GaSb (space group F-43m) doped with 5.5×10²⁰ cm⁻³ Ca occupying 3.12% of the Ga sublattice (periodic array of neutral dopants, at the undoped r2SCAN+rVV10 lattice, site symmetry 3m, no spin-orbit coupling) was studied in TASK on r²SCAN geometries (remark: the same calculation in HSE06 missed its lab check; another form is close in energy, and other methods may prefer it), where its theoretical bandgap shift upon doping, measured between the host-like band edges equals -0.007 eV.

ZnO (space group P6_3mc) doped with 5.9×10²⁰ cm⁻³ of H replacing 1.39% of the O atoms (periodic array of neutral dopants, at the undoped r2SCAN lattice, no spin-orbit coupling) was studied in TASK on r²SCAN geometries (remark: the same calculation in HSE06 missed its lab check), where its theoretical bandgap shift upon doping, measured between the host-like band edges equals 0.082 eV.

Within DFT-r2SCAN, C-doped AlN (P63mc, 2.78% of Al sites substituted, 1.3×10²¹ cm⁻³) (periodic array of neutral dopants, at the undoped r2SCAN lattice, site symmetry m, no spin-orbit coupling) (remark: not checked against measurements; other states lie between the host-like edges) is found to have a theoretical bandgap shift upon doping, measured between the host-like band edges of -0.277 eV.

Within TASK on r²SCAN+rVV10 geometries, F-doped 2H-MoSe₂ (P63/mmc, 6.25% of Se sites substituted, 2.0×10²¹ cm⁻³) (bulk layered crystal, periodic array of neutral dopants, at the undoped r2SCAN+rVV10 lattice, site symmetry m, no spin-orbit coupling) (remark: not checked against measurements; another form is close in energy, and other methods may prefer it; other states lie between the host-like edges) is found to have a theoretical bandgap shift upon doping, measured between the host-like band edges of 0.075 eV.

InN (space group P6_3mc) doped with 4.5×10²⁰ cm⁻³ of Se replacing 1.39% of the N atoms (periodic array of neutral dopants, at the undoped r2SCAN lattice, no spin-orbit coupling) was studied in TASK on r²SCAN geometries (remark: the same calculation in HSE06 missed its lab check), where its theoretical bandgap shift upon doping, measured between the host-like band edges equals 0.002 eV.

2H-MoS2 (P63/mmc) with Zr on 2% of the Mo sites (3.7×10²⁰ cm⁻³) (bulk layered crystal, periodic array of neutral dopants, at the undoped r2SCAN+rVV10 lattice, no spin-orbit coupling) was studied in LAK on r²SCAN+rVV10 geometries (remark: not checked against measurements; its carriers just fill a band of the ordered array, and might be free in a random alloy), where its theoretical bandgap shift upon doping, measured between the host-like band edges equals -0.067 eV.

bulk ZnTe (F-43m) in which Cu substitutes for 6.25% of the Zn (N_Cu = 1.1×10²¹ cm⁻³) (periodic array of neutral dopants, at the undoped r2SCAN+rVV10 lattice, no spin-orbit coupling) was studied in HSE06 on r²SCAN geometries (remark: this method missed its lab check), where its theoretical bandgap shift upon doping, measured between the host-like band edges equals -0.117 eV.

ZnTe (space group F-43m) doped with 5.6×10²⁰ cm⁻³ Na occupying 3.12% of the Zn sublattice (periodic array of neutral dopants, at the undoped r2SCAN+rVV10 lattice, no spin-orbit coupling) was studied in LAK on r²SCAN geometries (remark: the same calculation in HSE06 missed its lab check), where its theoretical bandgap shift upon doping, measured between the host-like band edges equals -0.021 eV.

Y-doped GaN (P63mc, 2.78% of Ga sites substituted, 1.2×10²¹ cm⁻³) (periodic array of neutral dopants, at the undoped r2SCAN lattice, no spin-orbit coupling) was studied in LAK on r²SCAN geometries (remark: the same calculation in HSE06 missed its lab check), where its theoretical bandgap shift upon doping, measured between the host-like band edges equals 0.089 eV.

Within DFT-r2SCAN, InAlP₂(P-4m2):C_P 1.56%, 3.4×10²⁰ cm⁻³ (ordered alloy, periodic array of neutral dopants, at the undoped r2SCAN lattice, no spin-orbit coupling) (remark: the same calculation in HSE06 missed its lab check) is found to have a theoretical bandgap shift upon doping, measured between the host-like band edges of -0.008 eV.

Within DFT-r2SCAN, bulk BP (F-43m) in which Ge substitutes for 6.25% of the P (N_Ge = 2.7×10²¹ cm⁻³) (periodic array of neutral dopants, at the undoped r2SCAN lattice, no spin-orbit coupling) (remark: the same calculation in HSE06 missed its lab check) is found to have a theoretical bandgap shift upon doping, measured between the host-like band edges of -0.160 eV.

Zn₂SnO₄ (P₄₁₂₂) with F at 3.1×10²¹ cm⁻³ on 6.25% of O sites (periodic array of neutral dopants, site beside 3 Zn and 1 Sn, at the undoped r2SCAN lattice, site symmetry 1, no spin-orbit coupling) was studied in TASK on r²SCAN geometries (remark: the same calculation in HSE06 missed its lab check; another form is close in energy, and other methods may prefer it), where its theoretical bandgap shift upon doping, measured between the host-like band edges equals -0.268 eV.

Within LAK on r²SCAN geometries, α-Ga₂O₃ (R-3c) containing 2.6×10²¹ cm⁻³ substitutional Cl on O sites (4.17% site fraction) (periodic array of neutral dopants, at the undoped r2SCAN lattice, no spin-orbit coupling) (remark: the same calculation in HSE06 missed its lab check) is found to have a theoretical bandgap shift upon doping, measured between the host-like band edges of 0.069 eV.

Within LAK on r²SCAN geometries, AlAs (F-43m) with Mg on 6.25% of the Al sites (1.4×10²¹ cm⁻³) (periodic array of neutral dopants, at the undoped r2SCAN lattice, no spin-orbit coupling) (remark: the same calculation in HSE06 missed its lab check) is found to have a theoretical bandgap shift upon doping, measured between the host-like band edges of -0.028 eV.

Within LAK on r²SCAN geometries, GaP (space group F-43m) doped with 3.9×10²⁰ cm⁻³ Si occupying 1.56% of the Ga sublattice (periodic array of neutral dopants, at the undoped r2SCAN lattice, no spin-orbit coupling) (remark: the same calculation in HSE06 missed its lab check) is found to have a theoretical bandgap shift upon doping, measured between the host-like band edges of -0.049 eV.

Within HSE06 on r²SCAN geometries, InAlP₂:Mg (P-4m2, [Mg] = 6.8×10²⁰ cm⁻³, 6.25% of In sites) (ordered alloy, periodic array of neutral dopants, at the undoped r2SCAN lattice, no spin-orbit coupling) (remark: this method missed its lab check) is found to have a theoretical bandgap shift upon doping, measured between the host-like band edges of -0.016 eV.

ZnTe (space group F-43m) doped with 2.8×10²⁰ cm⁻³ I occupying 1.56% of the Te sublattice (periodic array of neutral dopants, at the undoped r2SCAN+rVV10 lattice, no spin-orbit coupling) was studied in DFT-r2SCAN (remark: the same calculation in HSE06 missed its lab check), where its theoretical bandgap shift upon doping, measured between the host-like band edges equals -0.014 eV.

AlP (F-43m) with Si on 3.12% of the Al sites (7.6×10²⁰ cm⁻³) (periodic array of neutral dopants, at the undoped r2SCAN lattice, no spin-orbit coupling) was studied in TASK on r²SCAN geometries (remark: the same calculation in HSE06 missed its lab check), where its theoretical bandgap shift upon doping, measured between the host-like band edges equals -0.066 eV.

Within DFT-r2SCAN, GaN (space group P6_3mc) doped with 6.1×10²⁰ cm⁻³ of In replacing 1.39% of the Ga atoms (periodic array of neutral dopants, at the undoped r2SCAN lattice, no spin-orbit coupling) (remark: the same calculation in HSE06 missed its lab check) is found to have a theoretical bandgap shift upon doping, measured between the host-like band edges of -0.022 eV.

bulk AlP (F-43m) in which C substitutes for 6.25% of the Al (N_C = 1.5×10²¹ cm⁻³) (periodic array of neutral dopants, at the undoped r2SCAN lattice, no spin-orbit coupling) was studied in TASK on r²SCAN geometries (remark: not checked against measurements; other states lie between the host-like edges), where its theoretical bandgap shift upon doping, measured between the host-like band edges equals -0.095 eV.

2H-WSe2 (P63/mmc) with P on 1% of the Se sites (3.2×10²⁰ cm⁻³) (bulk layered crystal, periodic array of neutral dopants, at the undoped r2SCAN+rVV10 lattice, no spin-orbit coupling) was studied in TASK on r²SCAN+rVV10 geometries (remark: the same calculation in HSE06 missed its lab check), where its theoretical bandgap shift upon doping, measured between the host-like band edges equals -0.057 eV.

Within HSE06 on r²SCAN geometries, Zn₂SnO₄ (P₄₁₂₂) with Ti at 3.1×10²¹ cm⁻³ on 25% of Sn sites (periodic array of neutral dopants, at the undoped r2SCAN lattice, no spin-orbit coupling) (remark: this method missed its lab check; other states lie between the host-like edges) is found to have a theoretical bandgap shift upon doping, measured between the host-like band edges of 0.311 eV.

Within TASK on r²SCAN geometries, bulk InP (F-43m) in which Ga substitutes for 6.25% of the In (N_Ga = 1.2×10²¹ cm⁻³) (periodic array of neutral dopants, at the undoped r2SCAN+rVV10 lattice, no spin-orbit coupling) (remark: the same calculation in HSE06 missed its lab check) is found to have a theoretical bandgap shift upon doping, measured between the host-like band edges of -0.048 eV.

Within DFT-r2SCAN, R3m-phase InGaZnO₄ doped on the Zn site at Lu/(Lu + Zn) = 11.1 at.% (1.4×10²¹ Lu atoms/cm³) (crystal with Ga and Zn in separate layers, periodic array of neutral dopants, at the undoped r2SCAN lattice, no spin-orbit coupling) (remark: the same calculation in HSE06 missed its lab check) is found to have a theoretical bandgap shift upon doping, measured between the host-like band edges of 0.165 eV.

ZnSe (space group F-43m) doped with 6.9×10²⁰ cm⁻³ Cl occupying 3.12% of the Se sublattice (periodic array of neutral dopants, at the undoped r2SCAN lattice, no spin-orbit coupling) was studied in DFT-r2SCAN (remark: the same calculation in HSE06 missed its lab check), where its theoretical bandgap shift upon doping, measured between the host-like band edges equals -0.026 eV.

Within DFT-r2SCAN, BAs (space group F-43m) doped with 5.7×10²⁰ cm⁻³ Ge occupying 1.56% of the B sublattice (periodic array of neutral dopants, at the undoped r2SCAN lattice, no spin-orbit coupling) (remark: the same calculation in HSE06 missed its lab check) is found to have a theoretical bandgap shift upon doping, measured between the host-like band edges of -0.046 eV.

Within r²SCAN on r²SCAN+rVV10 geometries, 2H-MoS2 (P63/mmc) with Br on 1.56% of the S sites (5.8×10²⁰ cm⁻³) (bulk layered crystal, periodic array of neutral dopants, at the undoped r2SCAN+rVV10 lattice, site symmetry m, no spin-orbit coupling) (remark: not checked against measurements; another form is close in energy, and other methods may prefer it; other states lie between the host-like edges) is found to have a theoretical bandgap shift upon doping, measured between the host-like band edges of -0.013 eV.

InAlP₂(P-4m2):Se_P 1.56%, 3.4×10²⁰ cm⁻³ (ordered alloy, periodic array of neutral dopants, at the undoped r2SCAN lattice, no spin-orbit coupling) was studied in TASK on r²SCAN geometries (remark: the same calculation in HSE06 missed its lab check; the band edge that is followed isn't the host's outermost in this method), where its theoretical bandgap shift upon doping, measured between the host-like band edges equals -0.023 eV.

Within LAK on r²SCAN geometries, InSb (space group F-43m) doped with 4.5×10²⁰ cm⁻³ Tl occupying 3.12% of the In sublattice (periodic array of neutral dopants, at the undoped r2SCAN+rVV10 lattice, no spin-orbit coupling) (remark: the same calculation in HSE06 missed its lab check) is found to have a theoretical bandgap shift upon doping, measured between the host-like band edges of -0.071 eV.

hexagonal 2H-MoS₂ (P63/mmc) with S sites 1% occupied by Sb (3.7×10²⁰ dopants/cm³) (bulk layered crystal, periodic array of neutral dopants, at the undoped r2SCAN+rVV10 lattice, no spin-orbit coupling) was studied in r²SCAN on r²SCAN+rVV10 geometries (remark: the same calculation in HSE06 missed its lab check), where its theoretical bandgap shift upon doping, measured between the host-like band edges equals -0.037 eV.

Within DFT-r2SCAN, Si-doped GaAlAs₂ (P-4m2, 1.4×10²¹ cm⁻³, 6.25% of As sites substituted) (ordered alloy, periodic array of neutral dopants, at the undoped r2SCAN lattice, no spin-orbit coupling) (remark: the same calculation in HSE06 missed its lab check) is found to have a theoretical bandgap shift upon doping, measured between the host-like band edges of -0.088 eV.

Within DFT-r2SCAN, AlP (F-43m) with Ge on 6.25% of the Al sites (1.5×10²¹ cm⁻³) (periodic array of neutral dopants, at the undoped r2SCAN lattice, no spin-orbit coupling) (remark: the same calculation in HSE06 missed its lab check; its carriers are neither clearly free nor bound) is found to have a theoretical bandgap shift upon doping, measured between the host-like band edges of -0.009 eV.